First-principles data

## Sc2Al (space group P63/mmc)
DFT-r2SCAN results
mean linear thermal expansion (1000 K): 11.5 ppm/K

## L10 MnIr
DFT-r2SCAN results
mean linear thermal expansion (1000 K): 10.2 ppm/K
mean linear thermal expansion (1300 K): 10.4 ppm/K